First-principles data

- N substituting for Si at the Si(001)/SiO2 interface (abrupt model), areal density 1.69 × 10¹⁴ cm⁻²: r2SCAN (remark: another sort of site lies lower; energies inside the oxide are probably several eV too high; a lone dopant may differ; an idealized interface; this method failed its lab check) interface O-site substitution energy relative to the main interface site -0.99 eV, ΔE (substituting for Si in bulk SiO2, relative to the main interface site) 12.81 eV, ΔE (substituting for O in bulk SiO2, relative to the main interface site) 0.13 eV
- amorphous Ti0.6Zr0.4O2 on monolayer MoTe2: r²SCAN with hybrid band edges (remark: a learned potential made the glass; this method failed its lab check) ΔE_c (Ti0.6Zr0.4O2 minus MoTe2) 0.27 eV, ΔE_v (barrier for holes from MoTe2 into Ti0.6Zr0.4O2) 3.325 eV
- In0.75Al0.25As0.5625P0.4375/InxAl1−xAs (x = 0.625) on InP(001): HSE06+SOC conduction-band edge of In0.625Al0.375As above that of In0.75Al0.25As0.5625P0.4375 -0.028 eV, valence-band edge of In0.75Al0.25As0.5625P0.4375 above that of In0.625Al0.375As -0.129 eV, computed bandgap of In0.75Al0.25As0.5625P0.4375 1.305 eV, computed bandgap of In0.625Al0.375As 1.149 eV
- InxAl1−xAs (x = 0.25)/InxGa1−xP (x = 0.8125) on InP(001): HSE06+SOC conduction-band edge of In0.8125Ga0.1875P above that of In0.25Al0.75As -0.444 eV, valence-band edge of In0.25Al0.75As above that of In0.8125Ga0.1875P 0.059 eV, computed bandgap of In0.25Al0.75As 1.753 eV, computed bandgap of In0.8125Ga0.1875P 1.368 eV
- SrTiO3(100) [Pm-3m] contacted by InTe(100) [Fm-3m]: r²SCAN+rVV10 with HSE06 band edges (remark: this method failed a lab check: a barrier's change between two metals on one substrate) electron Schottky barrier 1.38 eV, hole Schottky barrier 1.95 eV
- Ba3As14(010) [P2_1/c] grown on SrY2O4(001) [Pnma]: r²SCAN+rVV10 W_sep 0.86 J m-2, smallest cross-interface atomic separation 2.56 Å, interfacial dipole shift 1.40 eV
- 3C-SiC(110) with a Mo3P overlayer: r²SCAN with HSE06 band edges (remark: this method failed its lab check) electron Schottky barrier 0.57 eV, hole Schottky barrier 1.65 eV
- Pt in place of Ti at the interface of Ti5Si3(0001) on Si(111), 1.95×10¹⁴ per cm²: r2SCAN (remark: another sort of site lies lower; the contact is strongly strained; a lone dopant may differ; an idealized interface; this method failed its lab check) segregation energy E_seg from the Ti5Si3 interior -1.15 eV
- C2/m NbTe2(10-1) on Pnma BaI2(101): r²SCAN+rVV10 (remark: this method failed a lab check: work of separation) W_sep 0.27 J m-2
- crystalline W3Ta/a-ZrO2 interface, interfacial oxygen 2 nm⁻²: r²SCAN with HSE06 band edges (remark: a learned potential made the glass; doubtful) hole Schottky barrier 3.772 eV
- In0.5Ga0.5As0.75Sb0.25/Al0.375Ga0.625Sb on GaSb(001): HSE06+SOC conduction-band edge of Al0.375Ga0.625Sb above that of In0.5Ga0.5As0.75Sb0.25 1.027 eV, valence-band edge of In0.5Ga0.5As0.75Sb0.25 above that of Al0.375Ga0.625Sb -0.134 eV, computed bandgap of In0.5Ga0.5As0.75Sb0.25 0.165 eV, computed bandgap of Al0.375Ga0.625Sb 1.058 eV
- R-3m KPrO2(0001) on R3m InSe(0001): r²SCAN+rVV10 W_sep 0.29 J m-2, smallest cross-interface atomic separation 3.40 Å, interfacial dipole shift -2.52 eV
- crystalline Ta3V/a-HfO2 interface, interfacial oxygen 4.5 nm⁻²: r2SCAN (remark: a learned potential made the glass; this method failed its lab check) Φ_m,eff 3.939 eV
- NdPO4(011) [P2_1/c]/CsS(011) [Immm]: r²SCAN+rVV10 with HSE06 band edges (remark: 4f levels left out) valence-band edge of NdPO4 above that of CsS -3.86 eV, conduction-band edge of NdPO4 above that of CsS 0.95 eV
- GaSb(110) with a Cd overlayer: r2SCAN interfacial energy per unit area (γ_int) 0.44 J m-2
- Si3Ge(112) [P-4m2] [diamond structure (110)]/ZnSnP2(110) [I-42d], fit 3: HSE06 (remark: not checked against measurements) valence-band edge of Si3Ge above that of ZnSnP2 0.32 eV, conduction-band edge of Si3Ge above that of ZnSnP2 -0.56 eV